DFT results

1. adsorbed TiI2 on Si–Ti-terminated C54-TiSi2(131) (lattice constants ordered a < b < c): rev-vdW-DF2 d(Ti_ads–Si_surf), shortest 2.53 Å, nearest-neighbor distance from adsorbate Ti to surface Ti 2.99 Å, d(I_ads–Ti_surf), shortest 2.80 Å, Ti–I bond length in the adsorbate 2.72 Å